## substitutional Cl at the O site in amorphous InGaZnO4
HSE06 results
remark: a learned potential made the glass; not checked against measurements; some of the neutral vacancies are shallow in r2SCAN, and may ionise in a larger cell
standard deviation over sites of the Fermi level, counted upwards from the conduction band minimum, at which the ion takes two electrons and parts into a neutral O vacancy and a distant ion (charge +1): 0.43 eV